| Compound | Space group | System | Functional | Remark | Result |
|---|---|---|---|---|---|
| VBrCl | Cm | selenium on the bromine site (Se_Br), on 1 of 12 sublattice sites | r2SCAN+D3(BJ) | - | net spin moment of the cell 1 μB; largest spin moment on one atom 2.431 μB |
| TiTa2NbAl12 | Pmmm | neutral antisite niobium on the aluminum sublattice (Nb_Al) (site 5 of 6), 32-atom simulation cell | DFT (PBE) | - | mean outward shift of the defect site's first shell of neighbours 0.020 Å; largest shift of a host atom 0.062 Å |
| InAlAs2 | P-3m1 | - | PBEsol+D3(BJ) | doubtful: it includes the strain energy of another functional's geometry | formation energy -0.11 eV/atom |
| orthorhombic PdS2 | - | sheet, 2-layer stack | r2SCAN+rVV10 | - | cleavage energy 0.45 J/m2 |